transition-state theory on ωB97M-V//r2SCAN+rVV10 predicts that the reaction Ru(tmm)(CO)3 → Ru(tmm)(CO)2* + CO (Ru(tmm)(CO)3 = tricarbonyl(trimethylenemethane)ruthenium) at a full inhibitor layer of butyltrihydroxysilane (bound by Si(nBu)(OH)3 + H* → SiC4H11O2* + H2O; 2.8 per nm²), less one molecule per cell, on amorphous SiO2 with 4.1 OH/nm² (1.45 nm² supercell, gas pressure 10 Pa) (remark: not checked against measurements; one patch of a glass that a learned potential made; the slab has a lower form; with estimated vibrations) has a log10(net TOF / s⁻¹) at 150 °C, without competing reactions of -12.3, a log10(net TOF / s⁻¹) at 250 °C, without competing reactions of -10.3 and a log10(net TOF / s⁻¹) at 350 °C, without competing reactions of -8.9.